Calculated properties

rev-vdW-DF2 run on the reaction CH3CH2I* → CH3CHI* + H* on Mo(110) precovered with 2.3 (Cp) per nm², 1.75 nm² cell (remark: this method missed its lab check on clean surfaces' barriers; only an estimate, as no saddle converged; a reactant or product has no intact minimum; further bonds break past the saddle) finished: activation barrier from the adsorbed reactant = 0.31 eV
rev-vdW-DF2 run on elementary step SiH₂Cl₂* → SiH₂Cl* + Cl* on the Si termination of TaSi₂(101̄2) at 17.7 nm⁻² Ta precoverage, slab cell with a surface area of 1.53 nm² (remark: this method missed its lab check on clean surfaces' barriers; the surface itself rearranges; an adsorbed state may be short-lived; it may split as it lands; the layer has a lower arrangement that the search missed; further bonds break past the saddle) finished: activation barrier from the adsorbed reactant = 0.02 eV
r²SCAN+rVV10//rev-vdW-DF2 run on reaction Ru(CH2CHCHCH2)(PhEt)* → Ru(CH2CHCHCH2)* + PhEt* on Ru(0001) precovered with 10.1 H per nm², 1.59 nm² cell, PhEt: ethylbenzene (remark: the same calculation in rev-vdW-DF2 missed its lab check on clean surfaces' barriers; an adsorbate's ring lies on the surface, and has nearly left its metal; the search may have missed a lower arrangement of the layer) finished: activation barrier from the adsorbed reactant = 0.20 eV
r²SCAN+rVV10//rev-vdW-DF2 run on reaction H2* → 2 H* on Al-terminated D023-ZrAl3(110) (remark: the same calculation in rev-vdW-DF2 missed its lab check; DFT didn't follow the whole path) finished: activation barrier from the adsorbed reactant = 0.51 eV, energy of the transition state relative to the gas-phase reactant = 0.46 eV